Calculated properties

1. YAlB2O6 (R-3): MACE-MPA-0+D3(BJ) (machine-learned potential) bulk modulus 174 GPa
2. chalcopyrite silver thioaluminate: PET-OMAD-S (machine-learned potential) bulk modulus 71 GPa
3. EuZn (Pnma): PBEsol bulk modulus 35 GPa
4. Ba3Ag2P4 (C2/m): PBEsol bulk modulus 51 GPa
5. IrAl8 (I4/mmm): PET-OMat-S (machine-learned potential) (remark: doubtful: the cell is unstable against strain in DFT) bulk modulus 111 GPa
6. VFe5Al2 (R-3m): MACE-MPA-0 (machine-learned potential) bulk modulus 192 GPa
7. NaBe2Zn2P3 (R3m), R3m order with 67% unlike pairs: PET-OMat-S+D3(BJ) (machine-learned potential) bulk modulus 63 GPa
8. La2Pd4Al3Si (P-4m2): r²SCAN bulk modulus 108 GPa
9. Ca3Al2In4 (C2/m): PET-OMAD-S (machine-learned potential) bulk modulus 44 GPa
10. NbCu2Al (P4/mmm): PET-OMat-S (machine-learned potential) bulk modulus 147 GPa
11. FeCo2Ni (I-4m2): r²SCAN bulk modulus 207 GPa
12. Mg4Au3Sn (R-3m): SevenNet-l3i5 (machine-learned potential) bulk modulus 68 GPa